First-principles data

According to r2SCAN+U, iron tetrapolyvanadate (Fe2V4O13) in P2_1/c, monoclinic has a density of 3.10 g/cm3 and a formation energy with respect to competing phases of -15 meV atom⁻¹. Experiment gives Fe2V4O13 (phase not stated) a density of 3.12 g/cm³ (crystalline phase).
According to r2SCAN+rVV10, Cu2BeGeTe4 in I-42m has a density of 5.90 g/cm3, a formation energy with respect to competing phases of 32 meV atom⁻¹ and an E_coh of 3.45 eV/atom.
At the r2SCAN meta-GGA level, Mn2Co3Si in P-3m1, trigonal shows a density of 7.87 g/cm3, a formation energy with respect to competing phases of 24 meV atom⁻¹, an E_coh of 4.58 eV/atom and a D(EF) of 0.24 per eV per atom.
According to r2SCAN+rVV10, GeSiS3 in C2/m has a density of 2.98 g/cm3, a formation energy with respect to competing phases of 66 meV atom⁻¹ and an E_coh of 4.13 eV/atom.
At the r2SCAN meta-GGA level, NiPdSi2 in Pmc2_1, orthorhombic shows a density of 6.90 g/cm3, a formation energy with respect to competing phases of 29 meV atom⁻¹, an E_coh of 5.00 eV/atom and a D(EF) of 0.25 per eV per atom.
At the r2SCAN+rVV10 level, NdW6Te8 in R-3, rhombohedral shows a density of 10.05 g/cm3, a formation energy with respect to competing phases of 142 meV atom⁻¹ and a D(EF) of 0.55 per eV per atom.
At the r2SCAN+rVV10 level, Cu2AlBS4 in I-4, tetragonal shows a density of 3.80 g/cm3, a formation energy with respect to competing phases of 12 meV atom⁻¹ and an E_coh of 4.53 eV/atom.
At the r2SCAN+rVV10 level, Cu2MoO5 in C2/m, monoclinic shows a density of 4.85 g/cm3, a formation energy with respect to competing phases of 56 meV atom⁻¹ and an E_coh of 4.96 eV/atom.
At the r2SCAN meta-GGA level, Rb2CeO3 in C2/m shows a density of 5.18 g/cm3, a formation energy with respect to competing phases of -80 meV atom⁻¹ and an E_coh of 4.90 eV/atom. In the lab, Rb2CeO3 (high-temperature, α-NaFeO2 type, R-3m) shows a density of 4.94 g/cm³ (powder).
According to r2SCAN+rVV10, YNiIn2 in Cmcm, orthorhombic has a density of 7.71 g/cm3, a formation energy with respect to competing phases of -26 meV atom⁻¹, an E_coh of 4.19 eV/atom and a D(EF) of 0.41 per eV per atom.
At the r2SCAN+rVV10 level, CdAl4As4Se in R3m, rhombohedral shows a density of 4.21 g/cm3, a formation energy with respect to competing phases of 9 meV atom⁻¹ and an E_coh of 3.75 eV/atom.
At the r2SCAN meta-GGA level, Li5PdZn in R3m, rhombohedral shows a density of 3.21 g/cm3, a formation energy with respect to competing phases of 33 meV atom⁻¹, an E_coh of 2.13 eV/atom and a D(EF) of 0.36 per eV per atom.
According to r2SCAN meta-GGA, Pd32Ga3Te9 in R3, rhombohedral has a density of 10.87 g/cm3, a formation energy with respect to competing phases of 8 meV atom⁻¹, an E_coh of 3.99 eV/atom and a D(EF) of 0.38 per eV per atom.
According to r2SCAN meta-GGA, LiNbN2 in Pnma has a density of 4.50 g/cm3, a formation energy with respect to competing phases of -47 meV atom⁻¹ and an E_coh of 5.54 eV/atom.
According to r2SCAN meta-GGA, stannite CuZn2InS4 in I-42m has a density of 4.46 g/cm3, a formation energy with respect to competing phases of 5 meV atom⁻¹ and an E_coh of 3.44 eV/atom.
According to r2SCAN+rVV10, β-TaON in P21/c has a density of 11.02 g/cm3, a formation energy with respect to competing phases of -81 meV atom⁻¹ and an E_coh of 7.57 eV/atom.
According to DFT (PBEsol), Cu3TiTe4 in P-43m, cubic has a density of 6.36 g/cm3, a formation energy with respect to competing phases of 25 meV atom⁻¹ and a D(EF) of 0.81 per eV per atom.
According to revTPSS, Sc2MnCo3 in R-3m, rhombohedral has a density of 6.67 g/cm3 and a D(EF) of 0.93 per eV per atom.
At the r2SCAN meta-GGA level, Li3YAs2 in P-3m1, trigonal shows a density of 4.12 g/cm3, a formation energy with respect to competing phases of -6 meV atom⁻¹ and an E_coh of 3.59 eV/atom.
At the r2SCAN+rVV10 level, TlScS2 in P6_3/mmc, hexagonal shows a density of 5.70 g/cm3, a formation energy with respect to competing phases of -31 meV atom⁻¹ and an E_coh of 4.77 eV/atom.
At the r2SCAN+rVV10 level, Zr3SnO8 in P-43m, cubic shows a density of 6.45 g/cm3, a formation energy with respect to competing phases of 40 meV atom⁻¹ and an E_coh of 6.98 eV/atom.
According to optB86b-vdW, 4H-SnS2 in P63mc has a density of 4.38 g/cm3 and a formation energy with respect to competing phases of -41 meV atom⁻¹. Measurements on SnS2 (berndtite, P-3m1) find a density of 4.5 g/cm³ (synthetic).
According to r2SCAN meta-GGA, LaRh2GeP in P4/nmm, tetragonal has a density of 8.47 g/cm3, a formation energy with respect to competing phases of 22 meV atom⁻¹, an E_coh of 5.50 eV/atom and a D(EF) of 0.56 per eV per atom.
At the r2SCAN+D4 level, iodosyl trifluoride (IOF3) in P2_12_12_1, orthorhombic shows a density of 4.34 g/cm3 and a formation energy with respect to competing phases of 5 meV atom⁻¹.